Calculated properties

| formula | space group | system | functional | remark | VBM depth below vacuum [eV] |
|---|---|---|---|---|---|
| NiAs-type MgTe(11-24) surface | #194 | - | r²SCAN+rVV10 | - | 5.28 |
| AlBeNaTe3(001) surface | #15 | - | r²SCAN+rVV10 | - | 5.48 |
| CrGeS3SeTl(001) surface | #11 | - | r²SCAN | - | 4.76 |
| Al2CdSb4Si(102) surface | #121 | - | r²SCAN+rVV10 | - | 5.01 |
| La2ZrO5 | Pnma | (210) surface | r²SCAN | - | 5.95 |
| Bi2SeS2 | C2/m | (100) surface | r²SCAN+D4 | - | 5.88 |
| Ca3O8V2(100) surface | #70 | - | r²SCAN | - | 5.06 |
| Cu2O7ThTi2(13-1) surface | #12 | - | r²SCAN | - | 4.94 |
| TmNb3MoS8 | P63/mmc | (0001) surface | r²SCAN | 4f levels left out | 2.86 |
| BaO11Ti5(011) surface | #14 | - | r²SCAN | - | 7.37 |
| anti-Ruddlesden–Popper Bi2Ca4O(001) surface | - | - | r²SCAN+rVV10 | - | 3.75 |
| BeKSb(001) surface | #129 | - | r²SCAN+rVV10 | - | 1.56 |
| argutite (GeO2) | - | (100) slab | r²SCAN | - | 8.71 |
| CsNi2SiO3(AsO4) | R-3 | (0001) surface | r²SCAN+U+rVV10 | - | 3.31 |
| O5PbSiTi(100) surface | #15 | - | r²SCAN | - | 6.32 |
| In2O4W(001) surface | #5 | - | r²SCAN+rVV10 | - | 5.04 |